Simulation summary

At the WC level, S3SrY2 (P-3m1, #164) (P3m1 order with 33% unlike pairs) shows a theoretical bandgap energy of 0.00 eV. At the GW (G0W0 from r²SCAN) level, ordered Ba0.25Sr0.75O2 (Fmmm, #69) (-3% uniaxial strain along [001], other dimensions held) shows a theoretical bandgap energy of 5.07 eV. According to PBEsol+DMFT, C3La2Mo2 (C2/m, #12) (+1.5% biaxial strain in the (100) plane) has a theoretical bandgap energy of 0.00 eV. According to hybrid DFT (HSE06), NaO2Ta (P63/mmc, #194) has a theoretical bandgap energy of 2.24 eV. According to TASK, HfNbS6V (R3, #146) has a theoretical bandgap energy of 0.00 eV. At the r²SCAN+rVV10 level, Os3O6Br5Cl (Fmm2) shows a theoretical bandgap energy of 0.00 eV. According to MGGAC, CoSiTi (Pnma, #62) has a theoretical bandgap energy of 0.00 eV. At the r²SCAN+SOC level, Ni4VY (F-43m, #216) (remark: not the ground state) shows a theoretical bandgap energy of 0.00 eV. At the vdW-DF-C09 level, Sc3CoPt2 (P4/mmm) shows a theoretical bandgap energy of 0.00 eV. According to DFT (r2SCAN), Cl3KNi (Pm-3m, #221) (remark: not the ground state; doubtful) has a theoretical bandgap energy of 0.00 eV. At the DFT (r2SCAN) level, Li8O8PbSn (Amm2, #38) shows a theoretical bandgap energy of 2.35 eV. At the DFT (PBEsol) level, As2K4PPb4Sb (Cm, #8) shows a theoretical bandgap energy of 0.45 eV. According to SCAN+rVV10, AuFeRh (P4/nmm, #129) has a theoretical bandgap energy of 0.00 eV. At the DFT (r2SCAN) level, La4PdO7 (C2/m) shows a theoretical bandgap energy of 0.70 eV. At the DD-RSH-CAM level, Ca3Al3Ge2NbO14 (P321) (on the lattice of Ca3Al3Si2NbO14) shows a theoretical bandgap energy of 7.42 eV. At the r²SCAN+SOC level, AlAuTi (P63/mmc, #194) (+1.5% biaxial strain in the (10-10) plane, other dimensions held) shows a theoretical bandgap energy of 0.00 eV. At the DFT (PBEsol) level, KCN5O2 (Cc) (-0.5% biaxial strain in the (001) plane) shows a theoretical bandgap energy of 2.72 eV. At the hybrid DFT (HSE06) level, Al3As3GaP (Cm, #8) shows a theoretical bandgap energy of 2.09 eV. As measured, SnS2 (CdI2 type, P-3m1) at ambient pressure has a band gap of 2.21 eV (indirect, optical absorption). At the rev-vdW-DF2 level, SnS2 (R-3m) (at 3 GPa) shows a theoretical bandgap energy of 0.87 eV. According to evGW0@r²SCAN, PbZn2STe2 (Imm2) has a theoretical bandgap energy of 1.35 eV. At the hybrid DFT (HSE06) level, Ag6Co3Cu6Ru (Pm, #6) shows a theoretical bandgap energy of 0.00 eV. According to hybrid DFT (HSE06), NaSrGeNbO6 (F-43m) (on the lattice of NaSrSnNbO6) has a theoretical bandgap energy of 3.90 eV. According to hybrid DFT (HSE06), AgO7ScV2 (C2, #5) (-2.4% uniaxial strain along [100], other dimensions held) has a theoretical bandgap energy of 3.37 eV. According to GW (G0W0 from PBE), RbTe (Pbam) has a theoretical bandgap energy of 2.15 eV.